First-principles data

formula & symmetry & case & method & G [GPa] & E-modulus [GPa] & experiment \\
\hline
Cs2HgO2 & I4/mmm & - & r2SCAN+rVV10 & 10 & 27 & - \\
SrV2O6 & Cmce & no spin & r2SCAN+rVV10 & 17.3 & 40.9 & - \\
TiMoSn$_4$ & No. 140 & - & DFT (r2SCAN) & 63.9 & 159 & - \\
LiI & No. 194 & - & DFT (r2SCAN) & 12 & 30 & LiI (NaCl structure, Fm-3m): Young's modulus = 27.45 GPa (polycrystal, 298 K, Voigt-Reuss-Hill average of single-crystal constants, from single-crystal elastic constants); LiI (rock salt, Fm-3m): shear modulus = 10.89 GPa (single crystal, 295 K, Hill average of single-crystal constants, ultrasonic pulse) \\
SrMg$_2$Ge$_2$ & No. 139 & - & DFT (r2SCAN) & 38 & 92 & - \\
Co$_3$Au$_5$Ga$_4$ & No. 123 & - & DFT (r2SCAN) & 34 & 96 & - \\
ThSeS & No. 129 & - & r2SCAN+rVV10 & 36.1 & 95.8 & - \\
Nb$_4$C$_3$ & No. 166 & - & DFT (r2SCAN) & 156 & 392 & - \\
LaInGaH & P3m1 & - & DFT (r2SCAN) & 48 & 116 & - \\
YBeAl & P63/mmc & - & DFT (r2SCAN) & 65 & 152 & - \\
SrNiGe & No. 62 & - & DFT (r2SCAN) & 28 & 72 & - \\
Gd$_2$HfOs$_6$ & No. 166 & - & DFT (r2SCAN) & 62 & 172 & - \\
EuBeSi & No. 194 & - & r2SCAN+rVV10 & 61.8 & 142 & - \\
Gd$_3$HgB & No. 221 & - & DFT (r2SCAN) & 27 & 70 & - \\
Hf$_4$Ag$_3$ & No. 139 & - & DFT (r2SCAN) & 49 & 131 & - \\
calcite-type AlBO$_3$ & No. 167 & - & DFT (r2SCAN) & 153 & 375 & - \\